MoSi2 in I4/mmm, cleavage through a sheet of Ni on Mo sites in the (001) plane, C11b structure, 2.44 Ni per nm² or 1 per 4 primitive cells of the plane, neutral cell, cut between atomic planes 1.33 Å apart, with Si outermost on both sides by RPBE on rescaled r2SCAN geometries (remark: not checked against measurements) => change in the rigid work of separation per Ni atom (from the pure crystal's) -1.55 eV, peak traction (in rigid separation, estimated at r2SCAN's peak opening) 28.8 GPa, relative change in the peak traction (from the pure crystal's, estimated at r2SCAN's peak opening) -10.6 %